Simulation summary

crystal & symmetry & theory & result \\
\hline
spiroffite-type Co2Te3O8 & - & r²SCAN+U & m_e* 2.60 m₀ \\
Rb2CoMnS4 & Fddd & r²SCAN+rVV10 & heat of formation -1.02 eV per atom \\
Zr2Ti3Ru & R-3m & r²SCAN & volume-normalised absorption cross-section of a small spherical particle in water over 400–700 nm 11 μm²/μm³; volume-normalised absorption cross-section of a small spherical particle in water over 700–1350 nm 4.6 μm²/μm³ \\
La5Sn2Bi2 & Cmce & r²SCAN+rVV10 & plasma energy ħω_p 1.53 eV; RMS Fermi velocity 2.13 ×10⁵ m/s; ρλ 48.1 ×10⁻¹⁶ Ω m²; lowest plasma frequency ω_p 1.21 eV; max. plasma freq. 1.72 eV; figure of merit ρλ along the optimal transport axis 39.3 ×10⁻¹⁶ Ω m² \\